According to HSE06, wurtzite zinc oxide has a theoretical direct gap E_g^dir of 2.51 eV, a volumetric mass density of 5.66 g/cc and a ΔE vs. competing phases of -961 meV per atom. Experimentally, ZnO (P63mc) has a band gap of 3.3 eV (adamantine, 300 K) and a density of 5.7 g/cm³ (zincite).